Calculated properties

crystal, space group, functional, remark, energy relative to the composition-weighted average of CrNi4 and MoNi4 in their I4/m forms [meV/atom]
CrMoNi8, P4/m, LDA (VWN), doubtful: it includes the strain energy of another functional's geometry, 5.477